Calculated properties

FeCo2Ga [#123] was studied in PBEsol, where its magnetocrystalline anisotropy energy per unit volume (positive values favor an easy axis) equals -0.791 MJ/m³, its orbital magnetic moment of the most magnetic element equals 0.057 μ_B, its Poisson's ratio (Voigt–Reuss–Hill average) equals 0.318, its aggregate compressional wave velocity V_P equals 6.004 km s⁻¹, its polycrystalline transverse sound velocity equals 3.102 km s⁻¹ and its Debye temperature from elastic constants equals 461.9 K.

MnGaAl2 [#139] was studied in LDA, where its magnetocrystalline anisotropy energy per unit volume (positive values favor an easy axis) equals 0.253 MJ/m³, its orbital magnetic moment of the most magnetic element equals 0.009 μ_B, its Poisson's ratio (Voigt–Reuss–Hill average) equals 0.257, its aggregate compressional wave velocity V_P equals 6.517 km s⁻¹, its polycrystalline transverse sound velocity equals 3.728 km s⁻¹ and its Debye temperature from elastic constants equals 521.2 K.

ordered MnGe0.5Sn0.5 [#123] was studied in LDA (remark: not the ground state; doubtful: it relaxed to a cell whose proportions differ from the given one's by over 8%), where its magnetocrystalline anisotropy energy per unit volume (positive values favor an easy axis) equals 0.150 MJ/m³, its orbital magnetic moment of the most magnetic element equals 0.026 μ_B, its Poisson's ratio (Voigt–Reuss–Hill average) equals 0.421, its aggregate compressional wave velocity V_P equals 4.519 km s⁻¹, its polycrystalline transverse sound velocity equals 1.664 km s⁻¹ and its Debye temperature from elastic constants equals 237.1 K.

Within LDA, Rh2CoGe [#139] is found to have a magnetocrystalline anisotropy energy per unit volume (positive values favor an easy axis) of -2.090 MJ/m³, an orbital magnetic moment of the most magnetic element of 0.108 μ_B, a Poisson's ratio (Voigt–Reuss–Hill average) of 0.337, an aggregate compressional wave velocity V_P of 5.778 km s⁻¹, a polycrystalline transverse sound velocity of 2.865 km s⁻¹ and a Debye temperature from elastic constants of 412.5 K.

FeNi4 [I4/m] was studied in LDA, where its magnetocrystalline anisotropy energy per unit volume (positive values favor an easy axis) equals 0.158 MJ/m³, its orbital magnetic moment of the most magnetic element equals 0.046 μ_B, its Poisson's ratio (Voigt–Reuss–Hill average) equals 0.303, its aggregate compressional wave velocity V_P equals 6.493 km s⁻¹, its polycrystalline transverse sound velocity equals 3.452 km s⁻¹ and its Debye temperature from elastic constants equals 530.1 K. Experiment gives FeNi4 (Fm-3m) a magnetic anisotropy constant of 0.00015 MJ/m³ (K1).

Within PBEsol, FeCoIn [I4mm] is found to have a magnetocrystalline anisotropy energy per unit volume (positive values favor an easy axis) of -0.376 MJ/m³, an orbital magnetic moment of the most magnetic element of 0.068 μ_B, a Poisson's ratio (Voigt–Reuss–Hill average) of 0.321, an aggregate compressional wave velocity V_P of 4.906 km s⁻¹, a polycrystalline transverse sound velocity of 2.518 km s⁻¹ and a Debye temperature from elastic constants of 350.0 K.

Within LDA, Li4FeAs2 [#71] is found to have a magnetocrystalline anisotropy energy per unit volume (positive values favor an easy axis) of 2.185 MJ/m³, an orbital magnetic moment of the most magnetic element of 0.206 μ_B, a Poisson's ratio (Voigt–Reuss–Hill average) of 0.341, an aggregate compressional wave velocity V_P of 2.925 km s⁻¹, a polycrystalline transverse sound velocity of 1.435 km s⁻¹ and a Debye temperature from elastic constants of 174.6 K.

FeRh2Al [#123] was studied in PBEsol, where its magnetocrystalline anisotropy energy per unit volume (positive values favor an easy axis) equals 0.119 MJ/m³, its orbital magnetic moment of the most magnetic element equals 0.047 μ_B, its Poisson's ratio (Voigt–Reuss–Hill average) equals 0.309, its aggregate compressional wave velocity V_P equals 6.132 km s⁻¹, its polycrystalline transverse sound velocity equals 3.227 km s⁻¹ and its Debye temperature from elastic constants equals 456.4 K.